DFT results

[PBE+D3] SnSSe (C2/m), 2D form, 3-layer stack: ionization energy = 6.14 eV
[DFT-LDA] Cu2Bi2Al2S3Cl8 (P6_3/m), Pb incorporated on the Bi sublattice, site fraction 1/4 (remark: doubtful: it includes the strain energy of another functional's geometry): substitution energy = -0.20 eV
[DFT (PBEsol)] B20 RhGe (P2_13), (001) face, 7.3 Å slab: mean distance to the nearest neighbour = 2.473 Å, distance between the film's outermost nuclei = 5.526 Å, shortest distance between two atoms = 2.449 Å
[DFT (PBEsol)] WMo2 (Fmmm), (001) face, 20.0 Å slab: work function = 4.67 eV
[HSE06@PBE] Al5GaN6 (P31m), (10-10) surface, 9.4 Å film: calculated smallest direct gap = 4.111 eV
[DFT (PBEsol)] ordered Mg0.5Cd0.5SnO3 (R3), Cu incorporated on the Mg sublattice, site fraction 1/4 (remark: doubtful: it includes the strain energy of another functional's geometry): substitution energy = 5.58 eV
[PBE+D3(BJ)] VAsO5 (Pmn2_1), 2D form, 1L nanosheet: energy of formation = -1.50 eV/atom
[DFT (PBE)] ordered YSc0.5Al0.5N2 (R-3m): lattice constant a = 3.283 Å, lattice constant c = 31.77 Å
[PET-OMAD-S+D3(BJ) (machine-learned potential)] BiSbS3 (P21/m): volume = 23.3 Å³/atom
[HSE06@PBE] alpha-cristobalite SiO2 (P4_32_12), (001) face, 5.3 Å slab: calculated band gap = 5.24 eV; vs measured: bulk SiO2 (phase not stated): band gap = 9.0 eV (indirect)
[DFT (PBE)] PdNi (R-3m), (10-11) surface, 7.0 Å film: work function = 4.93 eV
[r2SCAN meta-GGA] ordered Ga0.8Al0.2P0.4As0.6 (I-4m2), (100) face, 7.9 Å slab: surface energy = 0.80 J/m2
[DFT (PBE)] spinel CuTi2S4 (Fd-3m), As substituting for S, 6.25% As (remark: doubtful): density of states within about 0.4 eV of the Fermi level = 0.441 states/eV per atom
[r2SCAN meta-GGA] WSeTe (P-3m1), 2D form, 3-layer stack (remark: doubtful): electron affinity = 3.88 eV
[DFT (PBE)] antifluorite K2PtCl6: mean electronic relative permittivity = 3.375, long-wavelength refractive index (mean over directions) = 1.837, birefringence (extraordinary less ordinary index) = 0.000; vs measured: refractive index = 1.827 (at 577 nm, 298 K)
[DFT (PBEsol)] ordered Ta0.5Nb0.5P (Pc): energy of formation = -1.07 eV/atom